Calculated properties

Q: What does r2SCAN-D4//ωB97X-D3(BJ) give for gaseous AgCl(PMe3) (name: chloro(trimethylphosphine)silver) (remark: not checked against measurements)?
A: The vertical ionization energy is 8.72 eV and the adiabatic ionization energy is 8.45 eV.

Task: estimate the ωB97X-D3(BJ) result for gaseous BCl2(OSiH3)⁺ (doublet, cation of: dichloro(siloxy)borane).
Answer: zero-point energy 0.959 eV, lowest harmonic wavenumber 108 cm-1 and highest harmonic wavenumber 2368 cm-1

Q: What does r2SCAN give for Hg substituting for Zn at an intrinsic stacking fault (ISF) on (111) in ZnSe in F-43m (charge state 0) (remark: not checked against measurements)?
A: The segregation energy (on the site nearest the fault plane, negative if bound) is -0.012 eV and the change in the fault energy per 1% of sites (estimated for a dilute random solution) is 0.0 mJ/m².

Q: What does rev-vdW-DF2 give for MoOCl<sub>2</sub>* on tetragonal MoSi<sub>2</sub>(110) (Mo/Si termination)?
A: The zero-point energy change on adsorption is 0.05 eV, the net Bader charge on the adsorbate is -1.94 e, the work function change on adsorption (one adsorbate per 1.25 nm²) is 0.41 eV and the highest harmonic wavenumber of the adsorbate is 518 cm-1.

Task: estimate the binary-encounter-Bethe (BEB) theory on Hartree-Fock orbitals with an ωB97M-V threshold result for gaseous ScCl3(AsH3) (name: (arsine)trichloroscandium) (remark: not checked against measurements; Hartree-Fock's electronic state may differ from DFT's).
Answer: electron-impact ionization rate coefficient (Maxwellian electrons, kT = 2 eV) 3.1e-16 m³/s, electron-impact ionization rate coefficient (Maxwellian electrons, kT = 3 eV) 3.1e-15 m³/s, electron-impact ionization rate coefficient (Maxwellian electrons, kT = 5 eV) 2.3e-14 m³/s and electron-impact ionization rate coefficient (Maxwellian electrons, kT = 10 eV) 1.2e-13 m³/s

Q: What does LDA + Landauer transport give for cobalt at a Σ5 (001) twist grain boundary in face-centered cubic rhodium (Rh-site substitution, solute areal density 2.77 nm⁻²) (remark: the same calculation in r2SCAN missed its lab check on pure metals' clean boundaries; what a magnetic solute adds depends strongly on the functional; may not be converged)?
A: The specific resistance of one spin channel alone (spin up) is 0.970 fΩ m² and the specific resistance of one spin channel alone (spin down) is 0.882 fΩ m².

Q: What does r2SCAN+rVV10 give for tetragonal (P42/nmc) ZrO<sub>2</sub> co-doped with 3.12 at.% Ga and 3.12 at.% Nb (cation basis) (zero stress, one Zr<sub>30</sub>GaNbO<sub>64</sub> special quasirandom structure (SQS))?
A: The effective coordination number of O is 3.2 and the mean bond length of O is 2.133 Å.

Task: estimate the scalar-relativistic r2SCAN result for a pair of neutral Zn and Au atoms in vacuum (energies in the center-of-mass system, collision at zero impact parameter, lowest state found) (remark: not checked against measurements).
Answer: distance of closest approach (at 1 eV) 1.894 Å, distance of closest approach (at 3 eV) 1.793 Å, distance of closest approach (at 10 eV) 1.610 Å, distance of closest approach (at 30 eV) 1.396 Å, distance of closest approach (at 100 eV) 1.137 Å and distance of closest approach (at 300 eV) 0.898 Å

Q: What does PBEsol on r2SCAN+rVV10 geometries give for the 6-cation-layer free-standing (001) slab of C2/m θ-Al<sub>2</sub>O<sub>3</sub> (planes indexed in a 11.8 Å × 2.9 Å × 5.6 Å cell, no surface passivation, after in-plane cell relaxation, using pre-relaxation areas) (remark: not checked against measurements; the film left that phase as it relaxed, and what it became depends on the search)?
A: The excess energy per surface area (mean of both faces, relative to the crystal) is 1.744 J/m², the energy relative to the bulk α (corundum, R-3c) phase is 404.7 meV per cation and the magnitude of the difference between its faces' vacuum levels is 0.01 eV.

Q: What does r2SCAN+rVV10 give for one Cl2 molecule in borophosphosilicate glass with a 3:2:14 molar ratio of boron to phosphorus to silicon (model composition Si<sub>28</sub>B<sub>6</sub>P<sub>4</sub>O<sub>75</sub>) (static, min.-energy site, 1 cell, d(center–nearest atom) = 2.91 Å in pristine glass, min. contact d(Cl···O) = 2.66 Å) (remark: the glass is a bond-switching model)?
A: The harmonic wavenumber of the guest with the glass held still (highest mode) is 530 cm-1, the harmonic wavenumber of the guest with the glass held still (2nd highest mode) is 150 cm-1, the harmonic wavenumber of the guest with the glass held still (3rd highest mode) is 130 cm-1, the harmonic wavenumber of the guest with the glass held still (4th highest mode) is 90 cm-1, the harmonic wavenumber of the guest with the glass held still (5th highest mode) is 80 cm-1 and the harmonic wavenumber of the guest with the glass held still (6th highest mode) is 50 cm-1.

Task: estimate the HSE06 on r2SCAN geometries result for a Zn atom (neighbours O at 1.95, 1.96, 2.04 and 2.17 Å; nearest metal Zn at 2.84 Å; 1.99 Å from the defect) at an O vacancy (charge +2; the missing O was bonded to 1 In, 1 Ga and 1 Zn; nearest metals Zn at 2.0 Å, Ga at 2.5 Å, In at 2.5 Å, Zn at 3.2 Å and Ga at 3.6 Å) in non-crystalline In–Ga–Zn oxide with [In]:[Ga]:[Zn] = 4:2:3 (remark: such values missed their lab check; a learned potential made the glass).
Answer: quadrupole coupling C_Q of ⁶⁷Zn 33.7 MHz and field-gradient asymmetry η 0.55

Q: What does PBE0-D3(BJ)/SMD//B3LYP-D4 with 12 explicit outer waters give for the formation of neutral [Sn(HPO<sub>4</sub>)(H<sub>2</sub>O)<sub>3</sub>] plus H<sub>2</sub>O and H⁺ from the [Sn(H<sub>2</sub>PO<sub>4</sub>)(H<sub>2</sub>O)<sub>4</sub>]⁺ cation in water (ligand, in any protonation state: phosphate) (remark: the same calculation in ωB97M-V/SMD missed its lab check; the method's mean absolute error on like measurements is 2.2 log units)?
A: The pKa at 25 °C is -0.4.

Task: estimate the LDA result for Si-doped antipolar orthorhombic Pbca Hf<sub>0.5</sub>Zr<sub>0.5</sub>O<sub>2</sub> with 12.5% of the cation sites occupied by Si (zero stress, one Hf<sub>14</sub>Zr<sub>14</sub>Si<sub>4</sub>O<sub>64</sub> special quasirandom structure (SQS)) (remark: not checked against measurements).
Answer: shortest edge of the pseudocubic cell 4.963 Å, middle edge of the pseudocubic cell 5.008 Å and longest edge of the pseudocubic cell 5.148 Å

Task: estimate the HSE06 result for Li on C's site in 4H-SiC in P63mc (on the 2a site with 4 Si neighbours at a mean 1.89 Å) (remark: a charge may not be stable; the host's gap may be too narrow).
Answer: transition level above valence band (0/-1) 2.17 eV and transition level below conduction band (0/-1) 0.97 eV

Q: What does r2SCAN on r2SCAN+rVV10 geometries give for a freestanding (011)-oriented ZrO<sub>2</sub> thin film 8 cation layers thick, cut from the ferroelectric orthorhombic Pca2_1 phase (polar along c, each face carrying 1 HCl per 38 Å² surface cell) (remark: not checked against measurements)?
A: The energy of the crystal that it was cut from relative to the bulk monoclinic (P21/c) phase is 50.0 meV per cation.

Task: estimate the r2SCAN+rVV10 result for the reaction Al-O + H2O → Al-OH + H-O of one molecule with one Al-O bond in MgAl<sub>2</sub>O<sub>4</sub> in non-crystalline form (attack on Al with 5 O ligands, at one bond of length 1.84 Å selected for a low TS, leaving O attached to 2 Al and 1 Mg at 94° and 141° relative to the bond) (remark: not checked against measurements; a learned potential made the glass; other bonds change too; the search is unsure in glasses with a metal).
Answer: energy of the molecule beside the bond before it reacts (relative to the free gas and the empty glass) -0.70 eV

Task: estimate the PBEsol result for polar orthorhombic (Pca21) Hf0.5Zr0.5O2 with La on 12.5% of the cation sites, Si on 6.25% of the cation sites and compensating vacancies on 3.12% of the O sites (stress-free, one quasi-random Hf13Zr13La4Si2O62 cell, single domain, axis 1 the long one and 3 along the polarization as counted from fluorite) (remark: not checked against measurements).
Answer: piezoelectric constant e31 -0.53 C/m², piezoelectric constant e32 -0.93 C/m², piezoelectric constant e15 0.05 C/m² and piezoelectric constant e24 0.53 C/m²

Q: What does r2SCAN+rVV10 give for vacancy-compensated Mg-doped Pca2₁ HfO<sub>2</sub>, Mg on 3.12% of cation sites and vacancies on 1.56% of O sites ((001) film, in-plane biaxial strain +1%, a single quasi-random Hf<sub>31</sub>MgO<sub>63</sub> configuration) (remark: not checked against measurements)?
A: The lattice constant a is 5.275 Å, the lattice constant b is 5.065 Å and the lattice constant c is 5.025 Å.

Q: What does r2SCAN+rVV10 give for w-Al<sub>0.500</sub>Mg<sub>0.250</sub>Hf<sub>0.250</sub>N with a 180° domain wall on (11-20) (armchair inversion domain boundary, single random configuration of 240 sites)?
A: The mean bond length of Al (inside a domain) is 1.916 Å, the mean bond length of Mg (inside a domain) is 2.071 Å, the mean bond length of Hf (inside a domain) is 2.071 Å, the mean bond length of Al (at the wall) is 1.918 Å, the mean bond length of Mg (at the wall) is 2.082 Å and the mean bond length of Hf (at the wall) is 2.075 Å.

Task: estimate the r2SCAN + T-matrix and Boltzmann transport result for P<sub>As</sub> in zinc-blende GaAs (electrically neutral, 1x10^20 defects/cc) (remark: this method missed its lab check).
Answer: mean phonon-defect scattering rate (0.5 THz) 0.0046 ns⁻¹, mean phonon-defect scattering rate (1 THz) 0.082 ns⁻¹, mean phonon-defect scattering rate (1.5 THz) 0.55 ns⁻¹, mean phonon-defect scattering rate (2 THz) 3.8 ns⁻¹, mean phonon-defect scattering rate (3 THz) 22 ns⁻¹ and mean phonon-defect scattering rate (4 THz) 4.0 ns⁻¹

Q: What does ωB97M-V//ωB97X-D3(BJ) give for the production of OH⁻ plus Rh(OH)<sub>2</sub> by dissociative attachment of a free electron to vapor-phase Rh(OH)<sub>3</sub> (remark: not checked against measurements)?
A: The thermochemical threshold energy at 0 K is 0.83 eV.

Task: estimate the r2SCAN+rVV10 result for Sc substituting for Hf at the 180° domain wall on (010) in ferroelectric orthorhombic (Pca2_1) Hf<sub>0.5</sub>Zr<sub>0.5</sub>O<sub>2</sub> (for a defect in the -1 charge state at (0, 0, 0) of the nonpolar parent cell, one per 53 Å² of Pbca-like wall, tetragonal distortion inverted, polar layers in registry, cation layers alternating along c).
Answer: shortest bond of Sc (at its best place at the wall) 2.07 Å, Bader charge of Sc (at its best place at the wall) 2.13 e, shortest bond of Sc (in its preferred domain) 2.06 Å and Bader charge of Sc (in its preferred domain) 2.13 e

Q: What does LDA on PBEsol geometries give for germanium atoms randomly occupying silicon lattice sites in TiSi<sub>2</sub> in Fddd (concentration 9% on the silicon sublattice, 6.2 per 100 sites overall)?
A: The density of states at the Fermi level is 0.39 states/(eV atom).

Q: What does LC-ωPBE-D3(BJ)/SMD//B3LYP-D4 with no outer waters give for the aqueous equilibrium [Ni(H2O)6]²⁺ + C3H6NO3⁻ ⇌ [Ni(C3H6NO3)(H2O)4]⁺ + 2 H2O (ligand, in any protonation state: L-serinate) (remark: the same calculation in ωB97M-V/SMD missed its lab check; the method's mean absolute error on like measurements is 8.8 log units)?
A: The log10 of the binding constant at 25 °C is 16.1.